hexagonal Mn6AlBSb (P-6, hexagonal) was studied in PBEsol, where its enthalpy of formation equals 0.0 eV per atom.

tetragonal Ga5Sb4Bi (I-4m2, tetragonal) (fixed In5Sb4Bi cell) was studied in PET-OMAD-S (machine-learned potential) (remark: without LO-TO splitting), where its highest Γ-point phonon frequency equals 174 cm-1.